## monoclinic β polymorph of Ga2O3 (C2/m) with Ga-site Ta doping (site fraction 4.17%, dopant density 1.6×10²¹/cm³), periodic array of neutral dopants, site beside 6 O, at the undoped r2SCAN lattice, no spin-orbit coupling
TASK on r2SCAN geometries results
remark: not checked against measurements; dopant states pin the Fermi level, so the carrier count is an estimate
ΔE on doping (lowest sublevel of the split CB edge, majority spin): -0.243 eV
spectral weight of the lowest level arising from conduction-band-edge splitting in the majority-spin channel: 24 %
doping-induced shift of the second-lowest majority-spin CBM sublevel: 0.064 eV
spectral weight of the second-lowest level into which the conduction band edge splits (majority spin): 73 %

## reaction Ru(Me-amd)2(CO)2(g) → Ru(s) + 2 CH3NC(CH3)NCH2(g) + 2 CO(g) + H2(g), Me-amd: N,N'-dimethylacetamidinate
optB88-vdW//rev-vdW-DF2 results
remark: this method missed its lab check, putting depositions too far uphill
ΔE_el for the reaction: 4.64 eV
Gibbs free energy of reaction at 200 °C and 1 bar partial pressure of each gas: 1.40 eV
Gibbs free energy of reaction at 300 °C and 1 bar partial pressure of each gas: 0.82 eV
Gibbs free energy of reaction at 400 °C and 1 bar partial pressure of each gas: 0.25 eV

## a-Ga-Zn-O (cation ratio Ga:Zn = 2:1), Zn atom (neighbours O at 1.92, 1.95, 2.07 and 2.09 Å; nearest metal Ga at 2.83 Å), defect-free, quenched sample 1
LAK ΔSCF on r2SCAN geometries results
remark: not checked against measurements; a learned potential made the glass
Zn 2p BE shift vs. mean Zn BE of the defect-free film: 0.10 eV

## amorphous In-Ga-Zn oxide (In:Ga:Zn = 1:2:1), O atom (bonded to 1 In and 2 Ga; to 2 In and 2 Ga without the defect; 2.34 Å from the defect) at interstitial H (charge -1; as a hydroxyl; nearest metals Ga at 2.3 Å, Zn at 2.3 Å, In at 2.6 Å, Ga at 2.8 Å and Ga at 3.0 Å)
r²SCAN results
remark: not checked against measurements; a learned potential made the glass; it may ionize in a larger cell; metals trap two of the electrons, and in HSE06 such forms are almost never as stable as charge +1; without the cell's charged background, about 0.2 eV higher per unit of positive charge; with the core hole its sign may differ
initial-state ΔBE(O 1s) vs. the O mean in the defect-free film: -0.29 eV
defect-induced initial-state shift in the O 1s binding energy of the same atom: -0.97 eV

## monoclinic HfO2, interstitial iridium (Ir_i), net spin 0 μB at charge +3 and 1 μB at charge +2
HISS results
remark: a lower electronic state was found; an unsure charge correction; such values missed their lab check
photoluminescence linewidth at 0 K for recombination of a conduction-band electron with the defect in charge state +3: 0.71 eV

## CF4(ads) on Cu(111)
detailed balance with unit sticking on optB88-vdW//rev-vdW-DF2 results
remark: the same calculation in rev-vdW-DF2 missed its lab check on binding energies
log10 of the desorption rate constant in s⁻¹ at 200 °C: 13.0
log10 of the desorption rate constant in s⁻¹ at 300 °C: 13.1
log10 of the desorption rate constant in s⁻¹ at 400 °C: 13.2

## Heusler MgNi2In (space group No. 225), (001) top surface, current along [110], single crystal with fully diffuse surfaces
r2SCAN + a Boltzmann size-effect model results
remark: not checked against measurements; its bulk resistivity comes from a calculation that missed its lab check
film resistivity ρ at t = 5 nm, T = 295 K: 15.6 μΩ-cm
film resistivity ρ at t = 10 nm, T = 295 K: 11.5 μΩ-cm
film resistivity ρ at t = 20 nm, T = 295 K: 9.02 μΩ-cm

## orthorhombic CaTiO3 (space group No. 62)
DD-PBE0 on r2SCAN+rVV10 geometries results
calculated VBM–CBM gap: 3.86 eV
measured: band gap = 3.49 eV